First-principles data

formula; space group; system; functional; result
double perovskite Sr₂LuBiO₆; -; -; r2SCAN+rVV10; bulk modulus 139 GPa
tetragonal Hf₂Ge; I4/mcm, tetragonal; -; r2SCAN; "elongation of the equilibrium shape 1; flatness of the equilibrium shape 1.059; mean surface energy of the equilibrium shape 2.09 J/m²; formation energy of a 5 nm particle -0.403 eV per atom; sphericity of the equilibrium shape 0.96"
trigonal Ca₂Bi₂Se₅; P3̄m1, trigonal; -; HSE06+D3; volume 26.3 Å³ per atom
monoclinic Sn₃S₄; C2/m, monoclinic; -; r2SCAN+rVV10; volume 24.2 Å³ per atom
hexagonal antiperovskite Ba3SbN; P63/mmc; -; HSE06; calculated least direct gap 1.43 eV
cubic Pd₃Al; Pm3̄m, cubic; -; r2SCAN; energy of formation -0.60 eV per atom
monoclinic Ti₂TaC₂; C2/c, monoclinic; Mnᵢ; r2SCAN; "binding energy of one added Mn atom -3.17 eV; volume that one added Mn atom takes up 9.4 Å³; change of the cell's net moment with one Mn atom added 1.78 μB"
trigonal Ti₅MoN₆; P3̄m1, trigonal; -; r2SCAN; energy of formation -1.66 eV per atom
monoclinic KSbO₂; C2/c, monoclinic; -; the study of doping limits (r2SCAN, against HSE06's band edges); "p-type doping limit above the valence-band top 0.33 eV; n-type doping limit below the conduction-band bottom 0.11 eV"
rhombohedral barium hexafluorostannate (BaSnF₆); R3̄, rhombohedral; -; r2SCAN+rVV10; energy of formation -3.42 eV per atom
orthorhombic Mg₂Ag₅Al; Pbam, orthorhombic; -; LDA; volume 16.1 Å³ per atom
hexagonal La₂Pt₇Al₁₂; P6̄, hexagonal; -; r2SCAN; calculated band gap 0.00 eV
orthorhombic CaAlO(BO₃); Ccc2, orthorhombic; -; r2SCAN; energy of formation -3.14 eV per atom
ZnBe2S3; Fdd2; -; r2SCAN; energy of formation -1.13 eV per atom
monoclinic Fe₂Ni₅; C2/c, monoclinic; -; r2SCAN; "shear modulus 79 GPa; Young's modulus 209 GPa"
orthorhombic Ag₆HgIn; Amm2, orthorhombic; -; r2SCAN; "shear modulus 23 GPa; Young's modulus 64 GPa"